Computed values

the conversion of adsorbed H2O to adsorbed OH plus adsorbed hydrogen on Ru(10-15) covered beforehand by 2.2 TMM per nm² (1.35 nm² cell, tmm: trimethylenemethane) was studied in optB88-vdW//rev-vdW-DF2 (remark: the same calculation in rev-vdW-DF2 missed its lab check on clean surfaces' barriers; the layer has a lower arrangement that the search missed; counts from the reactant's rearranged layer; the search may have missed a lower arrangement of the layer), where its transition-state destabilization relative to the clean surface, both energies referenced to the gas (positive = less stable) equals 0.36 eV. Within HSE06 hybrid DFT, a Re-for-Al substitution in magnesium aluminum oxide spinel (using elemental reference phases for the atomic chemical potentials) (remark: a hybrid suits this metal reservoir poorly; not checked against measurements) is found to have a defect formation energy of the -1 charge state for E_F at the valence band edge of 12.71 eV and a defect formation energy of the -2 charge state for E_F at the valence band edge of 19.59 eV. Within r2SCAN+rVV10, MgCp2 adsorbed on bare hexagonal La2O3(0001) (coverage 0.83 per nm², intact) (remark: partly dissociated, with a bond stretched by over 18%) is found to have a total Bader charge summed over the adsorbate atoms, net of nuclear charge of 0.08 e and a vacuum-level change caused by the adsorbate of 0.26 eV. An O atom (bonded to 2 Si at 1.65 to 1.68 Å with an angle of 129°; 4.0 Å from the defect's centre; 0.1 Å into the Si from the interface) at a Si vacancy (charge -2; 3.4 Å into the Si from the interface) in a stack of model 3 of the SiO2/Si(001) interface was studied in HSE06 hybrid DFT (remark: one small model of the interface), where its oxygen partial atomic charge (IAO scheme, ground state) equals -0.89 e. Within transition-state theory on HSE06-D3(BJ)//r2SCAN+rVV10 with a ωB97M-V cluster correction, the reaction O-Si(SiCl3)Cl2* + H2 → O-SiH(SiCl3)Cl* + HCl (co-reactant's ligand exchange; following O-H* + Si2Cl6 → O-Si(SiCl3)Cl2* + HCl; the grafted Si is bonded to one O of the surface; SiCl3 = trichlorosilyl) on α-cristobalite SiO2(101) with 4.9 single silanols per nm² (1.63 nm² cell) (remark: r2SCAN+rVV10 missed its lab check on barriers) is found to have a log10 of the number of barrier crossings per second per free site from the gas at 1 Torr and 100 °C of -24.8, a log10 of the number of barrier crossings per second per free site from the gas at 1 Torr and 200 °C of -18.7, a log10 of the number of barrier crossings per second per free site from the gas at 1 Torr and 300 °C of -14.7 and a log10 of the number of barrier crossings per second per free site from the gas at 1 Torr and 400 °C of -12.0. Within r2SCAN+rVV10, the reaction Sn-O + NH3 → Sn-NH2 + H-O of one molecule with one Sn-O bond in SnO2 in non-crystalline form (precursor complex for attack at the Sn of one SnO5 unit, on a typical 2.07 Å bond whose leaving O is shared by 3 Sn at 113° and 128° to it) (remark: a learned potential made the glass; other bonds change too) is found to have an interatomic distance from the attacked Sn center to the leaving-group O of 2.04 Å, a Sn···N separation of the attacked centre and the guest molecule's N of 3.47 Å, a separation between the incoming molecule's N and the transferred H of 1.03 Å and a leaving O–transferred H separation of 2.91 Å. Within rev-vdW-DF2, the reaction Mo((CH3)3CN)2Cl2* + Si* → Mo((CH3)3CN)2Cl* + SiCl* on Mo(110) precovered with 11.4 Si per nm² (1.75 nm² cell) (remark: the surface itself rearranges) is found to have a r(Mo···Cl) of the scissile bond in the transition structure of 3.14 Å, a forming Cl-Si bond distance at the TS of 2.28 Å, a magnitude of the TS imaginary frequency with the slab atoms held fixed of 59 cm^-1, a net Bader charge of the adsorbate at the transition state of -1.58 e and a ZPE correction to E_a,fwd of -0.01 eV. Within RPBE//rev-vdW-DF2, CH3 adsorbed on the CO-precovered Si-terminated CoSi2(111) surface (3.6 CO/nm²) (1.12 nm² surface supercell) (remark: the same calculation in rev-vdW-DF2 missed its lab check on clean surfaces) is found to have an adsorption energy (negative values indicate binding) of -1.92 eV and an E_ads − E_ads(clean surface), positive if weaker of -0.02 eV. Within optB88-vdW//rev-vdW-DF2, the reaction NiCp(NO)* → Ni(Cp)* + NO* on Ni-terminated δ-Ni2Si(100) (axes b < a < c) precovered with 13.4 Si per nm² (1.05 nm² surface supercell) (remark: the same calculation in rev-vdW-DF2 missed its lab check on clean surfaces' barriers) is found to have a transition-state energy referenced to the vapour-phase reactant of -2.30 eV. Within transition-state theory on r2SCAN+rVV10, the etch step (*Ge)2(*GeH)Ge(OH) + H2O(g) + NH3(g) → (*Ge)(*GeH)Ge(OH)2 + *GeH + NH3(g) (H2O breaking the Ge-Ge back bond, with NH3 as the proton's relay) on Ge(100)-(2×1):H with one H per dimer atom (1.28 nm² supercell) (remark: this method missed its lab check on barriers; a barrierless path may exist) is found to have a log₁₀[k(25 °C)/s⁻¹] for reaction from the adsorbed complex of -16.6, a log₁₀[k(250 °C)/s⁻¹] for reaction from the adsorbed complex of -4.8 and a log₁₀[k(600 °C)/s⁻¹] for reaction from the adsorbed complex of 1.5. An O atom (in C5H7O2; bonded to C; accepting 3 H bonds from O) of reacted acetylacetone (enol) (split into C5H7O2 (on Hf) and H (on O)) on hydroxylated m-HfO2(-111) termination (per nm²: 2.3 terminal OH, 2.3 μ-OH, 2.3 H2O) (surface coverage 0.76 nm⁻²) was studied in HSE06 ΔSCF on r2SCAN+rVV10 geometries (remark: its lab check passed, but had no case like this; other products may be lower), where its BE(O 1s) relative to E_vac of the surface prior to adsorption (single-line experimental calibration) equals 536.16 eV and its O 1s core-level shift with respect to the substrate line equals 1.44 eV. As on Si's site next to Sc on Si's site in 4H-SiC (space group P63mc) (4H polytype, charge +1, spin 1/2, on the hexagonal site of Si and the quasi-cubic site of Si, about Cs symmetry, nucleus: Si with 4 C at 1.86 to 1.88 Å, 1.86 Å from the atom with the most spin, mean of 2 alike) was studied in HSE06 hybrid DFT (remark: the isotropic part lacks core polarization), where its ²⁹Si principal hyperfine coupling constant (smallest in magnitude) equals 27.9 MHz, its median-magnitude eigenvalue of A(²⁹Si) equals 28.9 MHz and its ²⁹Si A-tensor eigenvalue of greatest magnitude equals 30.4 MHz.